HSE06+D3(BJ) run on Hf2TaVS4Se4 (C2/m) finished: atomic volume = 21.0 Å3/atom
PBEsol run on Sc₂S (P3̄m1) finished: atomic volume = 20.0 Å3/atom
r2SCAN run on VFeCoGa (F-43m), -0.8% biaxial strain in the (001) plane finished: atomic volume = 11.5 Å3/atom
rev-vdW-DF2 run on Rb₂KTlI₄ (P2/m), -1.2% uniaxial deformation along [100] finished: calculated band-gap energy = 3.36 eV
HSE06 run on BaAl (I4/mmm) finished: density of electronic states g(E) within roughly 0.2 eV on either side of the Fermi level = 0.761 states/eV per atom
PBEsol run on Na₂TiWN₄ (I4̄) (remark: doubtful) finished: electron effective mass = 0.85 m_0
PET-MAD-S 1.6 (machine-learned potential) run on BaSeI (Immm) finished: atomic volume = 41.6 Å3/atom
r2SCAN run on ordered La₃As₁.₅P₀.₅ (Cm), under uniaxial strain of +1.5% in the [100] direction, other dimensions fixed finished: density of electronic states g(E) within roughly 0.2 eV on either side of the Fermi level = 0.749 states/eV per atom
PBEsol run on TiPdSi (F-43m) finished: formation energy = -0.70 eV/atom
r2SCAN+D3(BJ)-ATM run on VTa (Cmmm) finished: formation energy = 0.09 eV/atom
r2SCAN run on Be₅Hf (P6/mmm) finished: density of electronic states g(E) within roughly 0.2 eV on either side of the Fermi level = 0.232 states/eV per atom, polarization-averaged intraband plasma energy = 3.850 eV, Drude plasma frequency for light polarized in the basal plane = 3.846 eV, c-axis Drude plasma frequency = 3.858 eV, mean ρ0 × λ over crystal directions = 17.97 10⁻¹⁶ Ω m², ρλ figure of merit for basal-plane transport = 16.56 10⁻¹⁶ Ω m²
HSE06 run on Ru₅Ag₃ (Amm2) finished: density of electronic states g(E) within roughly 0.2 eV on either side of the Fermi level = 0.697 states/eV per atom
TM run on ordered Ge₀.₂₅Sn₀.₇₅O₂ (Pmmm) (remark: doubtful: it includes the strain energy of another functional's geometry) finished: formation energy = -1.79 eV/atom
LDA run on MnZnGe (P4/nmm) (remark: not the ground state; doubtful: it includes the strain energy of another functional's geometry) finished: formation energy = 0.07 eV/atom
SevenNet-l3i5 (machine-learned potential) run on LiZn₂GaSe₄ (I4̄2m) finished: atomic volume = 23.7 Å3/atom
HSEsol run on wurtzite cadmium selenide (remark: without LO-TO splitting) finished: highest-frequency Γ mode without LO–TO splitting = 191 cm^-1
CAM-B3LYP run on LuScB2O6 (R-3), +1% uniaxial strain along [0001] finished: atomic volume = 10.7 Å3/atom
PET-OMat-S+D3(BJ) (machine-learned potential) run on ordered In₀.₅Ga₀.₅S (R3m), -1% uniaxial deformation along [0001] finished: lowest optical phonon frequency at Γ (imaginary shown as negative) = 24.81 cm^-1
PBEsol run on BaGaH5 (F-43m) finished: formation energy = -0.30 eV/atom
optPBE-vdW run on VW (Fd3̄m), constrained to the TaW lattice finished: lowest optical phonon frequency at Γ (imaginary shown as negative) = 138.2 cm^-1
r2SCAN run on Zr₂NbC₂ (C2/c), constrained to the Ta₂NbC₂ lattice finished: density of electronic states g(E) within roughly 0.2 eV on either side of the Fermi level = 0.461 states/eV per atom
PBEsol run on Al₂GeTe (I4̄2d) (remark: without LO-TO splitting) finished: highest-frequency Γ mode without LO–TO splitting = 381 cm^-1
r2SCAN run on TiPtZnIn (F-43m) finished: density ρ = 10.66 g/cm³, nearest-neighbor distance averaged over all atoms = 2.777 angstrom, lattice parameter a = 6.413 angstrom, mean distance between the platinum site and the 8 closest atoms = 2.777 angstrom
r2SCAN run on Cd2AsBr (I-42d) finished: electron effective mass = 0.11 m_0